DFT results

CaScSe₂(110) in P4/mmm, film thickness 11.2 Å by r2SCAN (remark: doubtful) => average DOS within approximately ±0.2 eV of the Fermi level 0.451 states/eV per atom
Ba2HfO4 in I4/mmm, (001) surface, 6.7 Å film by HSE06@PBE (remark: doubtful: the cell, or its vacuum, may be too small for this result) => theoretical Eg 3.89 eV